Calculated properties

1. SrCaAl2Si2O8F2 [C2]: PBEsol+D3 me* 0.44 m0
2. AuFe2Zn [P4/mmm]: GGA-PBEsol B0 174 GPa
3. AuHg2GaS4 [I-42m]: HSE me* 0.08 m0
4. AgCuAl2O4 [P-6m2], -1% biaxial strain in the (0001) plane: GGA-PBEsol strain energy Es 2.866 meV/atom, half-trace of the in-plane stress tensor (compression negative) -3.779 GPa